First-principles data

Calculations on breakdown of CHCCHCHC already adsorbed on ruthenium (10-11) into CCHCHC* and CH* with r2SCAN+rVV10//rev-vdW-DF2 (remark: not checked against measurements) yield a reaction energy for separately adsorbed reactants and products of -1.15 eV. With r2SCAN+rVV10//rev-vdW-DF2, we obtain for CH₃CHO* dissociation to CH₃CO* + H* at the (111) surface of copper (remark: not checked against measurements) a reaction energy for separately adsorbed reactants and products of 0.03 eV. With optB88-vdW//rev-vdW-DF2, we obtain for decomposition of adsorbed CHCHCHCHC to adsorbed CHCHCH and adsorbed CHC on Al/Ni-terminated NiAl(110) (remark: not checked against measurements) a reaction energy for separately adsorbed reactants and products of 0.56 eV. With r2SCAN+rVV10//rev-vdW-DF2, we obtain for breakdown of Si(CH₃)₂ already adsorbed on tungsten (110) into SiCH₃* and CH₃* (remark: not checked against measurements) a reaction energy for separately adsorbed reactants and products of -1.18 eV.